Calculated properties

| compound | symmetry | functional | elastic constant C44 [GPa] | Poisson's ratio (Hill average) | longitudinal speed of sound in a polycrystal [km/s] | transverse speed of sound in a polycrystal [km/s] | elastic Debye temperature [K] |
|---|---|---|---|---|---|---|---|
| TaVCN | P63mc | MACE-MPA-0 (machine-learned potential) | 59.53 | 0.332 | 6.236 | 3.126 | 483.3 |
| YRbSeTe | R3m, #160 | PET-MAD-S 1.6 (machine-learned potential) | 16.78 | 0.230 | 3.135 | 1.856 | 189.0 |